1. H-covered diamond(001)-2×1, neutral Sn atom on C's site, 1.01 nm² slab cell: r2SCAN+rVV10 (remark: this method missed its lab check; includes a rearrangement of the surface) energy of the atom in the sixth layer relative to the ninth layer -0.09 eV
2. H-covered Ge(001)-2×1, neutral Pb atom on Ge's site, 1.28 nm² cell: HSE06-D3(BJ)//r2SCAN+rVV10 (remark: r2SCAN+rVV10 missed its lab check) energy of the atom in the sixth layer relative to the ninth layer -0.01 eV
3. H-covered diamond(001)-2×1, neutral Ge atom on C's site, 1.01 nm² slab cell: rev-vdW-DF2//r2SCAN+rVV10 (remark: r2SCAN+rVV10 missed its lab check) energy of the atom in the sixth layer relative to the ninth layer -0.04 eV
4. Si(001)-2x1:Br, neutral Sb atom on Si's site, 2.36 nm² slab cell: r2SCAN+rVV10 (remark: this method missed its lab check) energy of the atom in the sixth layer relative to the ninth layer 0.00 eV, segregation energy from the 9th atomic layer to the surface layer, with the displaced Br of that site given off as ½ Br2, negative if favorable 0.03 eV